Au2BiSb2 [R-3m] / r2SCAN+rVV10 / DOS at the Fermi level (SOC included) 0.45 per eV per atom
La2BC2 [No. 12] / r²SCAN / real part of the dielectric function at 633 nm 2.8 / dielectric loss factor ε″ at 633 nm wavelength 4.5